Computed values

Compound & Symmetry & System & Functional & Remark & Result & experiment \\
\hline
RhCo (010) surface & Amm2 & 7.4 Å film & r2SCAN & doubtful & work function 4.61 eV & - \\
C40 CrSi₂ & P6₂22 & - & PBE & - & calculated smallest direct gap 0.549 eV & smallest direct gap 0.67 eV (optical absorption) \\
VPtNi (010) surface & Imm2 & 7.3 Å film & MACE-MPA-0 (machine-learned potential) & - & surface energy 2.54 J/m² & - \\
BaZrO3 & I4/mcm & neutral H interstitial, 30-atom cell, from the pure elements & LDA & doubtful: it includes the strain energy of another functional's geometry & formation energy 1.48 eV & - \\
PbSiO₄ & Pmn2₁ & - & HSE06 & - & calculated band gap 1.76 eV & - \\
ordered AlP₀.₅As₀.₅ & P4̄m2 & Ti dopant on an Al site (next to 4 P), 1 in 16 & PBE & - & lattice constant a 3.985 Å; lattice constant c 11.23 Å; mean distance from the doped site to its 4 nearest neighbours 2.447 Å; change in volume per atom 0.649 % & - \\
HfZr₅C₂N₄ & Pm & - & optB88-vdW & doubtful: it includes the strain energy of another functional's geometry & formation energy -1.72 eV per atom & - \\
δ-MoN & P6₃mc & neutral N interstitial, 32-atom cell & revPBE & - & density of states within about 0.4 eV of the Fermi level 0.428 states/eV per atom & - \\
ordered GeS₀.₂₅Te₀.₇₅ & Cm & neutral Ge interstitial, 32-atom cell & r2SCAN & - & largest shift of a host atom 2.075 Å & - \\
Pt₂Al₃ (101̄0) surface & P3̄m1 & 7.3 Å film & PBEsol & - & surface energy 2.07 J/m² & - \\
Na₃ClI₂ & P3̄m1 & neutral Cl vacancy defect, 24-atom cell & PBE & doubtful: the moment doesn't fit the electron count, so bands are partly filled on this k-mesh & net spin moment of the cell 0.889 μB; largest spin moment on one atom 0.010 μB & - \\
monoclinic Nb6C5 & C2/m & - & PBE & - & formation energy -0.68 eV per atom & - \\
YScInN₃ (110) surface & I4mm & 9.4 Å film & PBEsol & - & electron affinity 2.88 eV & - \\
Cs₂SnGeBrCl₅ & Pmmm & - & PBEsol & - & calculated band gap 0.23 eV & - \\
Pt2Mo-type VNi₂ (001) surface & Immm & 11.3 Å film & revPBE & - & density of states within about 0.2 eV of the Fermi level 1.210 states/eV per atom & - \\
WMo2 & Fmmm & (001) surface, 20.0 Å film & LDA (VWN) & - & calculated band gap 0.00 eV & - \\
β-MgPd₃ (111) surface & Pm3̄m & 6.8 Å film & PBEsol & - & mean distance to the nearest neighbour 2.742 Å; distance between the film's outermost nuclei 4.565 Å; shortest distance between two atoms 2.736 Å & - \\
ordered AlSe₀.₅S₀.₅ & - & P dopant on a Se site in a sheet, 1 in 9 & PBE+D3(BJ) & - & ionization energy 5.58 eV & - \\
zinc-blende Si₀.₅Ge₀.₅ & F4̄3m & - & LDA & - & formation energy 0.01 eV per atom & - \\
PtPdGe₂ (100) surface & Pmn2₁ & 9.1 Å film & PBEsol & - & surface energy 1.43 J/m² & - \\
TiNbN₂ (112̄0) surface & P3m1 & 8.0 Å film & PBEsol & - & work function 3.23 eV & - \\
MoWS₂Se₂ & - & two-dimensional (2D) nanosheet & revPBE & doubtful & electron affinity 4.01 eV & - \\
TiSTe & - & two-dimensional (2D) nanosheet & PBEsol & doubtful & ionization energy 5.10 eV & - \\
Pb2SeTe & R-3m & neutral Se vacancy, 32-atom cell, from the pure elements & PBE & - & formation energy 2.27 eV & - \\